DFT results

| compound | symmetry | functional | calculated band gap E$_{g}$ [eV] |
|---|---|---|---|
| GaMn$_{4}$Ta$_{3}$ | P4/mmm, tetragonal | r²SCAN | 0.00 |